DFT results

Within rev-vdW-DF2 on r2SCAN+rVV10 geometries, one Cl2 molecule in low-density SiO2 glass (at one cell's lowest site, centred 3.26 Å from the nearest atom of the undisturbed glass, closest contact Cl to O 2.95 Å) (remark: not checked against measurements; the glass is a bond-switching model) is found to have a solution energy (relative to the free gas, negative if bound) of -0.46 eV.